Computed values

| Crystal | Case | Method | Bader partial charge q on one zirconium atom lying 3.1 Å from the defect center [e] | Mean Bader charge on 2 O atoms at 3.2 Å from the defect centre [e] | Bader partial charge q on one oxygen atom lying 3.3 Å from the defect center [e] | Bader partial charge q on one oxygen atom lying 3.6 Å from the defect center [e] | Mean Bader charge on 2 O atoms at 3.8 Å from the defect centre [e] | Bader partial charge q on one oxygen atom lying 4.0 Å from the defect center [e] |
|---|---|---|---|---|---|---|---|---|
| m-ZrO2 | H_i-Cl_O pair, defect charge +2, O site with CN = 3, host d(O–Zr) = 2.05–2.16 Å | r2SCAN | 2.63 | -1.31 | -1.33 | -1.36 | -1.35 | -1.36 |